First-principles data

formula  symmetry  functional  result
B₄Be₂Ti₄Zn  Cmmm, No. 65  r2SCAN with the coupling to phonons  r2SCAN Sommerfeld coefficient 9.76 mJ/(mol K²)
Nb₅O₉Sr₂  P4/mmm, No. 123  Meep, on r2SCAN  extinction ratio of the wire grid at 248 nm 21.3 dB; wire-grid transmission for the passed polarisation at 248 nm 51 %